When Pb substituting for Mg in Mg3Y3Au2Al (P31m) (1 in 9) is calculated with PBEsol, the density of states within about 0.4 eV of the Fermi level is 0.539 states/eV per atom. When In substituting for Ag (site 1 of 2) in TiAg3Zn12 (P4/mmm) (1 in 6) is calculated with PBEsol, the substitution energy is 0.92 eV. When a germanium-for-aluminum substitution (Ge(Al)) in LaAg6Al2 (P4/mmm) (1 in 8) is calculated with r2SCAN+SOC, the density of states within about 0.4 eV of the Fermi level is 0.388 states/eV per atom. We ran BLYP on a nickel-for-lead substitution (Ni(Pb)) in clausthalite (PbSe) (1 in 16) and found that its net spin moment of the cell is 1.963 μB and its largest spin moment on one atom is 1.164 μB. We ran HSE06+D3 on a two-dimensional (2D) nanosheet of Sn3ZnO4 (Amm2) (2 layers) and found that its mean distance to the nearest neighbour is 2.092 Å, its height between the outermost atoms is 7.282 Å and its mean spacing of the layers is 4.867 Å. We ran PET-OMAD-S (machine-learned potential) on Mg2CdZnS4 (Cm) and found that its volume is 22.2 Å³ per atom. We ran HSE06 on GaAl3BAs5 (Imm2) and found that its lattice constant a is 3.863 Å, its lattice constant b is 3.864 Å, its lattice constant c is 28.00 Å, its density is 4.261 g/cm³, its mean distance to the nearest neighbour is 2.366 Å and its shortest distance between two atoms is 2.233 Å. We ran r2SCAN on SrTe (P63/mmc) and found that its bulk modulus is 35 GPa. Measurements on SrTe (Fm-3m) find a bulk modulus of 40 GPa.